Computed values

Within DFT (PBEsol), Cu3NbSeTe3 [R3m, no. 160] is found to have an E_f of -0.31 eV atom⁻¹. NaAgGa2Te4 [I-4, no. 82] (-2.25% equibiaxial strain in (001)) was studied in HSE06 hybrid DFT, where its V/N equals 32.2 Å³ per atom. Within HISS, Cu3Co4Ge2 [P-3m1, no. 164] (remark: doubtful) is found to have a V/N of 13.0 Å³ per atom. AuAg [I4_1/amd, no. 141] was studied in PBEsol+D3(BJ), where its E_f equals -0.06 eV atom⁻¹. Measurements on Ag0.5Au0.5 (alloy, Fm-3m) find a formation enthalpy of -0.95 kcal/mol (solid solution). Within DFT-LDA, TlAlPAs [R3m, no. 160] is found to have a V/N of 24.2 Å³ per atom. PdMg [R-3m, no. 166] was studied in OFR2, where its mean density of states in a window of roughly ±0.4 eV centred on EF equals 0.375 states/eV per atom. Ni3InSnSe2 [R-3m] was studied in DFT-LDA, where its V/N equals 16.0 Å³ per atom. WOBr2I2 [C2/m] was studied in rVV10, where its bulk modulus equals 31 GPa. RbTlGeCl5Br [Imm2, no. 44] was studied in DFT-LDA (remark: doubtful: it includes the strain energy of another functional's geometry), where its E_f equals -1.29 eV atom⁻¹. MgAgZn [I4mm, no. 107] was studied in PET-OMAD-S (machine-learned potential), where its E_f equals -0.16 eV atom⁻¹. Bi2S2Se [R-3m] was studied in rev-vdW-DF2, where its conduction-band effective mass equals 0.16 m_e. HfTaF6 [Fm-3m] was studied in r2SCAN meta-GGA (remark: doubtful: a missing or small moment may come from starting with too little spin, or none), where its softest optical mode frequency at q = 0 (negative if unstable) equals 79.14 cm⁻¹. Hf2TaInC [P4/mmm, no. 123] was studied in DFT-LDA, where its V/N equals 16.9 Å³ per atom. Sc3VO4Cl4 [Fmm2] was studied in BEEF-vdW, where its V/N equals 19.2 Å³ per atom. BaSrPtGa [R3m, no. 160] was studied in r2SCAN meta-GGA, where its V/N equals 36.6 Å³ per atom. SrSnCl6 [Fm-3m] was studied in DFT (PBEsol), where its softest optical mode frequency at q = 0 (negative if unstable) equals -45.94 cm⁻¹. Within PET-OMAD-S (machine-learned potential), Ba2Ag2Al [Immm, no. 71] (fixed Sr2Ag2Al cell) is found to have a softest optical mode frequency at q = 0 (negative if unstable) of 66.21 cm⁻¹. Li2BiSbSe4 [P2/m, no. 10] was studied in r2SCAN+D3(BJ) (remark: without LO-TO splitting), where its maximum zone-center phonon frequency (no LO-TO splitting) equals 245 cm⁻¹. CoGe (cobalt monogermanide) [Pnma, no. 62] (-3% equibiaxial strain in (010)) was studied in r2SCAN+rVV10+SOC, where its mean density of states in a window of roughly ±0.2 eV centred on EF equals 0.781 states/eV per atom, its strain-induced change in total energy equals 11.19 meV atom⁻¹ and its mean in-plane stress (negative in compression) equals -3.424 GPa. Within DFT (PBEsol), BaHgSe2 [Amm2, no. 38] (ε_[100] = -1%, uniaxial) is found to have a softest optical mode frequency at q = 0 (negative if unstable) of 24.96 cm⁻¹, a mean clamped-ion dielectric constant of 8.279 and a mean long-wavelength refractive index of 2.877. La2Cu2Al5Ga [Amm2, no. 38] was studied in MACE-MPA-0 (machine-learned potential), where its bulk modulus equals 78 GPa. InS [R-3m] (+4.5% shear strain between [11-20] and [0001]) was studied in HSE06+D3, where its softest optical mode frequency at q = 0 (negative if unstable) equals 45.73 cm⁻¹. CsKLi2Te2 [P-3m1, no. 164] was studied in PET-OMAD-S (machine-learned potential), where its G_VRH equals 11.21 GPa, its Hill Young's modulus EH equals 27.62 GPa, its elastic modulus C11 equals 34.32 GPa, its elastic modulus C12 equals 6.97 GPa, its elastic modulus C13 equals 11.97 GPa and its elastic modulus C33 equals 24.43 GPa. Within DFT-LDA, PbBi2O4 [R-3m, no. 166] is found to have a V/N of 18.7 Å³ per atom.